BaPt2As (space group I-42d) by MS-B86bl (remark: doubtful: it includes the strain energy of another functional's geometry) → enthalpy of formation -0.8 eV per atom
HfTa2Se6 (space group C2/m), sheet, 1 layer by r2SCAN+D3(BJ) → enthalpy of formation -1.0 eV per atom